Calculated properties

Within detailed balance with unit sticking on optB88-vdW//rev-vdW-DF2, the N,N'-dimethylacetamidinate complex Al(Me-amd)(CH3)2 adsorbed on Ru(0001) (Me-amd: N,N'-dimethylacetamidinate) (remark: the same calculation in rev-vdW-DF2 missed its lab check on binding energies; a bond is so stretched that an adsorbate may be little more than its pieces; some starts fell apart, so it may be short-lived) is found to have a log₁₀ of the desorption rate coefficient in s⁻¹ at 300 °C of -0.1.

Na_Al in α-Al2O3 (charge 0, spin 1, about C1 symmetry, nucleus: Al with 6 O at 1.78 to 2.03 Å, 1.96 Å from the atom with the most spin, mean of 2 alike) was studied in r2SCAN on HSE06 geometries (remark: the isotropic part lacks core polarization), where its ²⁷Al isotropic hyperfine coupling constant equals -6.76 MHz and its b(²⁷Al) = (A_∥ − A_iso)/2 equals 0.37 MHz.

The reaction N-AlMe2* + NH2 → N-AlMe(NH2)* + Me (ligand's substitution by a radical; following N-H* + AlMe3 → N-AlMe2* + CH4; the grafted Al is bonded to one N and one NH2 of the surface) on AlN(10-10) fully covered by NH2 on the top Al sites and H on the top N sites, one per site (0.93 nm² cell) was studied in rev-vdW-DF2//r2SCAN+rVV10 (remark: not checked against measurements), where its ΔE_ads before reaction (negative if bound) equals -0.37 eV, its overall reaction energy, from separated reactants to separated products equals -1.25 eV, its reaction energy from separated reactants to adsorbed products, before desorption equals -1.44 eV and its energy cost of desorbing the gaseous product from the surface equals 0.19 eV.

Within HSE06 hybrid DFT, Zr on Mg's site in MgO (Fm-3m) (charge +1, spin 1/2, about D4h symmetry, nucleus: Mg with 6 O at 2.07 to 2.14 Å, 3.02 Å from the atom with the most spin, mean of 4 alike) (remark: the isotropic part lacks core polarization) is found to have a magnesium-25 hyperfine interaction along the principal axis of weakest coupling of 0.31 MHz, a principal value of A(²⁵Mg) with the second-largest magnitude of 0.82 MHz and a magnesium-25 hyperfine interaction along the principal axis of strongest coupling of 0.83 MHz.

Within harmonic transition-state theory on optB88-vdW//rev-vdW-DF2, the dissociation of adsorbed HCHO into adsorbed HCO and H on PF3-precovered Mo(110) (3.6 PF3 per nm²) (1.12 nm² cell) (remark: the same calculation in rev-vdW-DF2 missed its lab check on clean surfaces' barriers) is found to have a base-10 logarithm of the forward reaction rate constant in s⁻¹ at 200 °C of 9.8, a base-10 logarithm of the forward reaction rate constant in s⁻¹ at 300 °C of 10.4, a base-10 logarithm of the forward reaction rate constant in s⁻¹ at 400 °C of 10.8 and a log₁₀(k_−1/s⁻¹), reverse step, per site with θ = 1 for each reacting adsorbate, T = 300 °C of 6.2.

An O atom (bonded to 2 Ga and 2 Zn at 1.87 to 2.39 Å) in amorphous mixed oxide of indium, gallium and zinc in the atomic proportions 1:4:1 (defect-free, quenched sample 8) was studied in HSE06 on r2SCAN geometries (remark: such values missed their lab check; a learned potential made the glass), where its NQCC C_Q for ¹⁷O equals 4.62 MHz.

A nearest-neighbor Na_i–Hf_Si pair in α-quartz O2Si (charge 0, spin 1/2, about C1 symmetry, nucleus: Si with 4 O at 1.58 to 1.64 Å, 3.52 Å from the atom with the most spin) was studied in PBEsol on HSE06 geometries (remark: this charge is never the stable one; the isotropic part lacks core polarization), where its isotropic hyperfine interaction with the ²⁹Si nucleus equals -13.8 MHz and its ²⁹Si anisotropic HFCC A_aniso (A∥ = A_iso + 2A_aniso) equals -0.69 MHz.

zinc blende GaN with Ca on 25% of the cation sites and Ge on 25% of the cation sites (stress-free, one quasi-random Ga24Ca12Ge12N48 cell) was studied in r2SCAN+rVV10, where its effective coordination of Ga atoms equals 3.8, its average bond length of Ga equals 1.957 Å, its effective coordination of Ge atoms equals 3.8, its average bond length of Ge equals 1.884 Å, its effective coordination of Ca atoms equals 3.9 and its average bond length of Ca equals 2.257 Å.

A nearest-neighbor Ga_Zn–Cu_Zn pair in wurtzite OZn (P6_3mc) (charge +1, spin 1/2, about C1 symmetry, nucleus: Cu with 4 O at 1.91 to 2.20 Å, part of the defect and with the most spin) was studied in r2SCAN on HSE06 geometries, where its net spin within the atom's Voronoi cell equals 0.681 electrons.

A nearest-neighbor Cr_i–Ga_Si pair in diamond cubic Si (charge 0, spin 5/2, about C3v symmetry) was studied in HSE06 hybrid DFT, where its integrated spin density summed over all Cr sites equals 3.98 electrons, its integrated spin density summed over all Ga sites equals 0.06 electrons and its integrated spin density summed over all Si sites equals 0.96 electrons.

A nearest-neighbor Sr_Hf–Sn_Hf pair in baddeleyite-type HfO2 (charge -1, spin 1/2, about C1 symmetry, nucleus: O with 3 Hf at 2.05 to 2.12 Å, 2.71 Å from the atom with the most spin) was studied in HSE06 hybrid DFT (remark: this charge is never the stable one), where its isotropic part of the ¹⁷O hyperfine tensor equals -4.78 MHz, its anisotropic ¹⁷O hyperfine coupling constant b (A∥ = a + 2b) equals -3.71 MHz, its ¹⁷O quadrupole coupling constant equals -0.71 MHz, its quadrupole asymmetry parameter equals 0.88, its net spin within the atom's Voronoi cell equals 0.020 electrons and its s contribution to the site's PAW-sphere spin magnetisation equals 0.001 electrons.

Within HSE06 hybrid DFT, interstitial chlorine in amorphous InGaZnO4 quenched at 3 K/ps (at a site where it rests at charge -1 as a chloride ion, with Cl bonded to Zn at 2.47 Å, Zn at 2.59 Å, Zn at 2.83 Å, Fermi level at the conduction band minimum, against ½Cl2) (remark: a learned potential made the glass; not checked against measurements; one site in one model; includes a lasting rearrangement of the glass) is found to have an E_f (q = -1) of -0.71 eV.

Ru_Si in 4H-CSi (P6_3mc) (4H polytype, hexagonal (h) Si site, charge +1, 1 unpaired electron, no free-carrier scattering, 1e20 defects/cm³, averaged over directions) was studied in HSE06 (partly with r2SCAN force constants) + T-matrix and Boltzmann transport (remark: the same calculation in r2SCAN missed its lab check on dopants that give free carriers; leaves out scattering by the defect's spin or reorientation; rough, as its electronic state depends on the k-points; the force constants are rough), where its phonon thermal conductivity at 300 K with the defect's mass mismatch but unchanged force constants equals 194 W/m·K.

Within rev-vdW-DF2, the rhodium (100) surface with adsorbed CH3 (1.16 nm² cell) (remark: a forced packing, past saturation) is found to have a Φ at 11.2 adsorbates per nm² of 4.59 eV and an average Bader charge per adsorbate at a coverage of 11.2 nm⁻² of -0.16 e.

SnH3Cl + AlH3 → SnH4 + AlH2Cl (gas-phase ligand exchange) was studied in r2SCAN-D4//ωB97X-D3(BJ) (remark: not checked against measurements), where its ΔH‡(298 K) relative to separated reactants on the singlet surface equals -53.7 kJ mol⁻¹.

Within r2SCAN+rVV10, the etch step (*NH)(*O)Si(OH)2 + H2O(g) + H2O(g) → (*O)Si(OH)3 + *NH2 + H2O(g) (H2O breaking the Si-N back bond, with a second H2O as the proton's relay; once the site has reacted with 1 H2O) on amorphous Si2N2O surface with 1.7 NH2/nm², 3.4 OH/nm² and 3.4 NH/nm² (at the Si that starts bonded to O at 1.62, O at 1.63, O at 1.66 and N at 1.71 Å, whose 1.71 Å bond breaks, 1.18 nm² cell) (remark: its edge-sharing tetrahedra may be unusually reactive; one patch of a glass that a learned potential made; one site of one small amorphous model; the surface is metastable, as it has a lower form) is found to have an interatomic distance between the newly bonded Si and O atoms in the product of 1.62 Å and an interatomic distance between the newly bonded N and H atoms in the product of 1.02 Å.

a single tin atom in place of Ni in the top plane of the ferromagnetic Ni (100) surface was studied in r2SCAN+rVV10 on rescaled rev-vdW-DF2 geometries (remark: the same calculation in rev-vdW-DF2 missed its lab check on pure metals), where its E_f(Sn_Ni) with μ_Sn from bulk α-Sn and μ_Ni from ferromagnetic bulk Ni equals -1.82 eV and its segregation energy E_seg with respect to the same type of site at a depth of 5.2 Å (negative if this site is favoured) equals -1.91 eV.

Within r2SCAN meta-GGA, the 48 Ga atoms in amorphous In-Ga oxide (In:Ga = 1:2) (defect-free, quenched sample 7) (remark: not checked against measurements; a learned potential made the glass) is found to have a width (standard deviation) of the distribution of initial-state 1s shifts over gallium atoms of 0.24 eV, a min. Ga 1s ΔE_B (initial state, vs. mean) of -0.39 eV and a maximum initial-state Ga 1s CLS (site BE minus the atoms' mean BE) of 0.51 eV.

Within rev-vdW-DF2, NH2 adsorbed on the (211) face of iridium after preadsorption of 1.6 C5H4CH3 groups per nm² (1.82 nm² cell) (remark: this method missed its lab check on clean surfaces; the clean surface's cell may differ in width) is found to have a change in adsorbate binding energy from the clean surface (positive = weakened, negative = strengthened) of 0.18 eV.

the gas-phase oxidative addition IrCp + HCl → IrHCpCl was studied in CCSD(T)//ωB97X-D3(BJ) (remark: the same calculation in ωB97M-V missed its lab check on transition metals' reaction enthalpies; strong spin-orbit coupling is left out), where its H(products) − H(reactants) at 298 K equals -356.6 kJ mol⁻¹.

Within r2SCAN+rVV10//rev-vdW-DF2, SiH2I* on Si-terminated tetragonal WSi2(112) with O* preadsorbed at 12.9 nm⁻² (1.24 nm² cell) (remark: the same calculation in rev-vdW-DF2 missed its lab check on clean surfaces; the surface itself rearranges; may include a further rebuilding of the surface) is found to have a formation energy relative to SiH4(g), HI(g) and H2(g) of -1.19 eV.

Within r2SCAN meta-GGA, an O atom (bonded to 2 Ga at 1.79 Å) in amorphous indium gallium oxide with an atomic In:Ga ratio of 1:5 (defect-free, quenched sample 3) (remark: such values missed their lab check; a learned potential made the glass) is found to have a NQCC C_Q for ¹⁷O of 5.43 MHz and a η (EFG) of 0.89.

The band of the N-H stretch of NH bonded to two Si (one mode per cell) at the reacting site after the step N-H* + B2H6 → N-B2H5* + H2 on β-Si3N4(0001) with NH2 and NH coverages of 6.0 and 6.0 nm⁻² (1.5 nm² cell) was studied in r2SCAN+rVV10 (remark: such values missed their lab check in r2SCAN+rVV10; the product may have lower forms), where its harmonic frequency ω equals 3513 cm⁻¹, its Morse-estimated fundamental ν_01 equals 3352 cm⁻¹ and its harmonic frequency with H replaced by D equals 2566 cm⁻¹.

Within rev-vdW-DF2, an adlayer of hfac on Al/Cu-terminated η2-CuAl(001) (axes b < c < a) (1.48 nm² cell, hfac: hexafluoroacetylacetonate) (remark: not checked against measurements) is found to have a mean energy of formation per adspecies at a surface density of 2.7 nm⁻², relative to H2O, CH4, HF and H2 gases of 7.30 eV.